transition-state theory on r²SCAN+rVV10 predicts that the reaction O-H* + MoO2Cl2 → O-MoO2Cl* + HCl at a full inhibitor layer of CF3COOH (bound by CF3COOH + OH* → C2O2F3* + H2O; 3.4 per nm²), less one molecule per cell, on amorphous SiO₂ film surface with an areal OH density of 4.1/nm² (1.45 nm² cell, gas at 10 Pa) (remark: not checked against measurements; one patch of a glass that a learned potential made; the slab has a lower form; with estimated vibrations) has a log₁₀ of the net reaction rate per surface site (s⁻¹) at 250 °C, side reactions ignored of -3.3, a log₁₀ of the net reaction rate per surface site (s⁻¹) at 400 °C, side reactions ignored of -2.8 and a log₁₀ of the net reaction rate per surface site (s⁻¹) at 550 °C, side reactions ignored of -2.5.